compound & case & theory & remark & enthalpy of mixing from the two-dimensional end members HgGeCl$_{6}$ and HgGeBr$_{6}$ of the same structure type [meV/atom] \\
\hline
HgGeBr$_{5}$Cl & two-dimensional (2D) nanosheet & PBE+D3 & doubtful: it includes the strain energy of another functional's geometry & -1.359 \\
HgGeBrCl$_{5}$ & two-dimensional (2D) nanosheet & DFT-PBEsol & doubtful: the cell and its end members may not have kept one structure & -1.329 \\